Computed values

Within HSE06, oxygen vacancy near the Al2O3/GaN(0001) interface (3.2 Å deep in a-Al2O3 on N-face GaN (000-1), interface 2, 3 Al neighbours) (remark: one site in one model; this method missed its lab check) is found to have a Fermi-contact term A_iso for Al-27, atom of highest spin density, q = +1 of 777.4 MHz.